Crystal & Method & Minimum adsorbate–surface Al–Cu distance [angstrom] & Shortest bond between an Al atom of the adsorbate and an Al atom of the surface [angstrom] & Minimum adsorbate–surface C–Al distance [angstrom] & Longest Al-C bond length in the adsorbate [angstrom] & Length of the longest C-C bond within the adsorbed species [angstrom] \\
\hline
Al(C2H5)Cp adsorbed on Al/Cu-terminated η2-CuAl(001) (axes b < c < a) & rev-vdW-DF2 & 2.29 & 2.96 & 2.02 & 2.43 & 1.56 \\